First-principles data

When Th2AlH4 (I4/mcm) is calculated with r2SCAN meta-GGA, the calculated band gap after complete H removal is 0.00 eV.